Compound  Symmetry  Case  Functional  Remark  Result  lab value
hexagonal CNNb2  #187  Sb incorporated on the Nb sublattice (SbNb), 5.56% Sb doping  GGA-PBE  -  density of states within about 0.4 eV of the Fermi energy 0.476 states/eV per atom  -
monoclinic HfO8Ti2Zr  #3  -  PW91  doubtful: it includes the strain energy of another functional's geometry  mixing enthalpy with respect to Pnc2 ZrTiO4 and Pnc2 HfTiO4 0.406 meV per atom  -
orthorhombic CoNi3Si8  #65  Au incorporated on the Ni sublattice (AuNi) (site 1 of 2), on 1 of 6 sublattice sites  optB88-vdW  -  substitution energy 2.45 eV  -
rhombohedral AlGa2InO6  #146  neutral antisite In on the Al sublattice (InAl), 40-atom simulation cell, with respect to the elemental phases  GGA-PBEsol  -  defect formation enthalpy ΔH_f 4.21 eV  -
trigonal AlBN2(11-20) surface  #156  t_film = 7.1 Å  HSE  -  calculated minimum direct band gap 3.623 eV  -
InGaSeTe  P3m1  sheet, 2 layers  HSE06@PBE  -  calculated minimum direct band gap 1.743 eV  -
HfTiH4  R-3m  (11-20) surface, 4.9 Å film  GGA-PBE  -  film thickness (nucleus to nucleus) 3.491 Å; shortest interatomic distance d_min 1.811 Å  -
rhombohedral AgCrTe2  #160  -  LDA  -  largest atomic spin magnetic moment 3.339 Bohr magnetons  -
rhombohedral MgO3Zr(11-20) surface  #161  t_film = 5.3 Å  HSE06@PBE  -  calculated band gap 5.71 eV  -
ScSi4V  -  (110) film, slab thickness of about 8 Å, surface indexed in the ordered cell  GGA-PBE  -  WF 3.84 eV  -
monoclinic Cd3SSe2TeZn  #8  -  Stillinger-Weber (force field)  -  B_0 57 GPa  -
zinc-blende GeSi  -  -  HSE06@PBE  -  calculated band gap 1.14 eV  Si0.5Ge0.5 (alloy, amorphous): optical gap = 1.45 eV (film, hydrogenated a-Si,Ge:H, about 50 at.% Ge, glow discharge, Tauc plot)
defect chalcopyrite Ga2MnS4  -  neutral antisite Mn on the Ga sublattice (MnGa) (site 1 of 2), 35-atom simulation cell, with respect to the elemental phases  PET-OMat-S (machine-learned potential)  -  defect formation enthalpy ΔH_f 0.87 eV  -
HfTiS4  Pc  (010) surface, 6.2 Å film  r²SCAN  -  ionisation energy 6.92 eV  -
hexagonal AlB2(11-20) surface  #191  t_film = 9.0 Å  SevenNet-0 (machine-learned potential)  -  surface formation energy 1.43 J/m^2  -
tetragonal Al2CuNi  #123  -  LDA  -  density of states within about 0.2 eV of the Fermi energy 0.228 states/eV per atom  -